Calculated properties

[r²SCAN] YFe2Co2 (I4/mmm): E_f = -0.04 eV per atom
[r²SCAN] Ba3Ag2Ga4 (C2/m): E_f = -0.42 eV per atom
[r²SCAN] Sr2CeNpN4 (P2/m): E_f = -1.39 eV per atom
[r²SCAN] ordered Ta0.9375Nb0.0625 (Cmmm): E_f = 0.00 eV per atom
[r2SCAN+rVV10] KPb2YI8 (P2/m): E_f = -1.14 eV per atom
[r2SCAN+rVV10] Rb4NaAt5 (R-3m): E_f = -1.45 eV per atom
[r²SCAN] Au9In4 (P-43m): E_f = -0.15 eV per atom
[r²SCAN] La3Au2Si3 (Cmcm): E_f = -0.86 eV per atom
[r²SCAN] CsK2AlO3 (C2/m): E_f = -2.14 eV per atom
[r²SCAN] Ta2WMo8 (C2/m): E_f = -0.08 eV per atom
[r2SCAN+rVV10] AgRhCl6 (C2/m): E_f = -0.62 eV per atom
[r²SCAN] Mg2FePt5 (Pbam): E_f = -0.62 eV per atom